Crystal; Symmetry; Method; Energy of formation [eV per atom]; expt.
Ge10 Mn5 Sr5 Zn4; I4̄; r²SCAN; -0.44; -
Ba1 F4 O1 Ti1; Pbcm; r²SCAN; -3.91; -
Co4 Li1 Mg1; F4̄3m; r²SCAN; 0.10; -
Li2ZrCl6; R-3; r²SCAN+rVV10; -2.17; -
Be9 Cu8 Sc2; R3̄m; r²SCAN; -0.19; -
F8 Pt1 Xe1; P1̄; r²SCAN+D4; -1.06; -
Ge2 La1 Li1; Pnma; GGA-PBE; -0.70; -
Fe1 La1 N2 Na1; I4mm; r²SCAN; -0.53; -
ScHfN2Cl; P3m1; r²SCAN+rVV10; -2.12; -
terbium arsenide; Fm3̄m; r²SCAN+rVV10; -1.84; formation enthalpy -75 kcal/mol (NaCl structure)
Li5 N3 Zr1; R3m; r²SCAN; -0.80; -
Bi2C40(CO3)3; P3; r²SCAN+rVV10; -0.36; -